{"compound": "Mn2GeRuO6", "space_group": "No. 148", "method": "r2SCAN+U", "density [g/cm³]": 5.87, "energy above competing phases [meV/atom]": 33}
{"compound": "Li2Pd2Sn", "space_group": "No. 166", "method": "r²SCAN", "density [g/cm³]": 7.35, "cohesive energy [eV/atom]": 3.48, "states at Fermi level [per eV per atom]": 0.308}
{"compound": "Ni3HF5", "space_group": "No. 31", "method": "r2SCAN+U", "density [g/cm³]": 4.75, "energy above competing phases [meV/atom]": 90}
{"compound": "rutile-type CrO2", "method": "r2SCAN+U", "density [g/cm³]": 4.90, "states at Fermi level [per eV per atom]": 0.14, "measured": "density 4.8 g/cm³ (powder)"}